corundum (alumina), copper atom occupying an aluminum lattice site (Cu$_{Al}$), charge -2, Cu relaxed off the site, no free-carrier scattering, 1e20 defects/cm³, averaged over directions by HSE06 (partly with r2SCAN force constants) + T-matrix and Boltzmann transport (remark: the same calculation in r2SCAN missed its lab check on dopants that give free carriers; the defect's scattering is probably a little low; may not be converged in the phonon mesh) → lattice thermal conductivity at 200 K 43.4 W/(m K), lattice thermal conductivity at 400 K 20.4 W/(m K), lattice thermal conductivity at 600 K 14.1 W/(m K)
w-aluminum nitride, phosphorus atom occupying an aluminum lattice site (P$_{Al}$), neutral, 1e20 defects/cm³, averaged over directions by HSE06 (partly with r2SCAN force constants) + T-matrix and Boltzmann transport (remark: the same calculation in r2SCAN missed its lab check) → lattice thermal conductivity at 200 K 204 W/(m K), lattice thermal conductivity at 400 K 109 W/(m K), lattice thermal conductivity at 600 K 77.8 W/(m K)
3C-silicon carbide (#216), arsenic atom occupying a carbon lattice site (As$_{C}$), charge +1, no free-carrier scattering, 1e20 defects/cm³ by HSE06 (partly with r2SCAN force constants) + T-matrix and Boltzmann transport (remark: the same calculation in r2SCAN missed its lab check on dopants that give free carriers; the defect's scattering is probably a little low; may not be converged in the phonon mesh) → lattice thermal conductivity at 200 K 321 W/(m K), lattice thermal conductivity at 400 K 181 W/(m K), lattice thermal conductivity at 600 K 130 W/(m K)
indium gallium zinc oxide (#160), beryllium atom occupying an indium lattice site (Be$_{In}$), ordered model, charge -1, Be relaxed off the site, no free-carrier scattering, 1e20 defects/cm³, averaged over directions by PBEsol (partly with r2SCAN force constants) + T-matrix and Boltzmann transport (remark: the same calculation in r2SCAN missed its lab check on dopants that give free carriers; the defect's scattering is probably a little low; the real, disordered material conducts heat much less well) → lattice thermal conductivity at 200 K 30.3 W/(m K), lattice thermal conductivity at 400 K 13.9 W/(m K), lattice thermal conductivity at 600 K 9.03 W/(m K)
c-boron nitride, gallium atom occupying a boron lattice site (Ga$_{B}$), neutral, 1e20 defects/cm³ by PBEsol (partly with r2SCAN force constants) + T-matrix and Boltzmann transport (remark: the same calculation in r2SCAN missed its lab check) → lattice thermal conductivity at 200 K 528 W/(m K), lattice thermal conductivity at 400 K 320 W/(m K), lattice thermal conductivity at 600 K 270 W/(m K)
magnesium oxide (#225), arsenic interstitial (As$_{i}$), charge +3, no free-carrier scattering, 1e20 defects/cm³ by PBEsol (partly with r2SCAN force constants) + T-matrix and Boltzmann transport (remark: the same calculation in r2SCAN missed its lab check on dopants that give free carriers; the defect's scattering is probably a little low) → lattice thermal conductivity at 200 K 37.6 W/(m K), lattice thermal conductivity at 400 K 23.5 W/(m K), lattice thermal conductivity at 600 K 17.0 W/(m K)
zinc-blende GeSi (F-43m), Be on Ge's site, ordered model, charge -2, no free-carrier scattering, 1e20 defects/cm³ by HSE06 (partly with r2SCAN force constants) + T-matrix and Boltzmann transport (remark: the same calculation in r2SCAN missed its lab check on dopants that give free carriers; from a small supercell, whose images affect the defect strongly; the real, disordered material conducts heat much less well) → lattice thermal conductivity at 200 K 116 W/(m K), lattice thermal conductivity at 400 K 65.1 W/(m K), lattice thermal conductivity at 600 K 46.5 W/(m K)
germanium-I, substitutional ruthenium dopant (Ru$_{Ge}$), neutral, 1e20 defects/cm³ by PBEsol (partly with r2SCAN force constants) + T-matrix and Boltzmann transport (remark: the same calculation in r2SCAN missed its lab check; from a small supercell, whose images affect the defect strongly; the host's gap nearly or wholly closes in this functional; sensitive to a small gap between the defect's levels) → lattice thermal conductivity at 200 K 56.5 W/(m K), lattice thermal conductivity at 400 K 28.9 W/(m K), lattice thermal conductivity at 600 K 19.0 W/(m K)
beta-silicon nitride, scandium atom occupying a silicon lattice site (Sc$_{Si}$), charge -1, no free-carrier scattering, 1e20 defects/cm³, averaged over directions by r2SCAN + T-matrix and Boltzmann transport (remark: this method missed its lab check on dopants that give free carriers; the defect's scattering is probably a little low; this method makes the pure crystal's conductivity far too high) → lattice thermal conductivity at 200 K 114 W/(m K), lattice thermal conductivity at 400 K 64.0 W/(m K), lattice thermal conductivity at 600 K 46.4 W/(m K)
β-gallium oxide (#12), beryllium atom occupying a gallium lattice site (Be$_{Ga}$), tetrahedral Ga site, charge -1, no free-carrier scattering, 1e20 defects/cm³, averaged over directions by r2SCAN + T-matrix and Boltzmann transport (remark: this method missed its lab check on dopants that give free carriers; the defect's scattering is probably a little low; the change in the bonds probably reaches beyond the atoms calculated) → lattice thermal conductivity at 200 K 27.8 W/(m K), lattice thermal conductivity at 400 K 12.6 W/(m K), lattice thermal conductivity at 600 K 8.26 W/(m K)
bixbyite indium oxide, chromium atom occupying an indium lattice site (Cr$_{In}$), C2-symmetric In site, charge +1, 2 unpaired electrons, no free-carrier scattering, 1e20 defects/cm³ by PBEsol (partly with r2SCAN force constants) + T-matrix and Boltzmann transport (remark: the same calculation in r2SCAN missed its lab check on dopants that give free carriers; the defect's scattering is probably a little low; leaves out scattering by the defect's spin or reorientation) → lattice thermal conductivity at 200 K 19.7 W/(m K), lattice thermal conductivity at 400 K 8.75 W/(m K), lattice thermal conductivity at 600 K 5.88 W/(m K)
carbon (#227), substitutional antimony dopant (Sb$_{C}$), charge +1, no free-carrier scattering, 1e20 defects/cm³ by r2SCAN + T-matrix and Boltzmann transport (remark: this method missed its lab check on dopants that give free carriers) → lattice thermal conductivity at 200 K 620 W/(m K), lattice thermal conductivity at 400 K 434 W/(m K), lattice thermal conductivity at 600 K 397 W/(m K)
zinc-blende gallium arsenide, carbon atom occupying a gallium lattice site (C$_{Ga}$), charge +1, no free-carrier scattering, 1e20 defects/cm³ by r2SCAN + T-matrix and Boltzmann transport (remark: this method missed its lab check on dopants that give free carriers; the defect's scattering is probably a little low) → lattice thermal conductivity at 200 K 43.3 W/(m K), lattice thermal conductivity at 400 K 22.9 W/(m K), lattice thermal conductivity at 600 K 15.5 W/(m K)
diamond cubic Si (Fd-3m), Ir on Si's site, charge +1, no free-carrier scattering, 1e20 defects/cm³ by HSE06 (partly with r2SCAN force constants) + T-matrix and Boltzmann transport (remark: the same calculation in r2SCAN missed its lab check on dopants that give free carriers; from a small supercell, whose images affect the defect strongly) → lattice thermal conductivity at 200 K 79.0 W/(m K), lattice thermal conductivity at 400 K 50.1 W/(m K), lattice thermal conductivity at 600 K 37.4 W/(m K)
zinc-blende gallium antimonide, zinc atom occupying a gallium lattice site (Zn$_{Ga}$), charge -1, no free-carrier scattering, 1e20 defects/cm³ by HSE06 (partly with r2SCAN force constants) + T-matrix and Boltzmann transport (remark: the same calculation in r2SCAN missed its lab check on dopants that give free carriers; the defect's scattering is probably a little low) → lattice thermal conductivity at 200 K 55.2 W/(m K), lattice thermal conductivity at 400 K 26.5 W/(m K), lattice thermal conductivity at 600 K 16.8 W/(m K)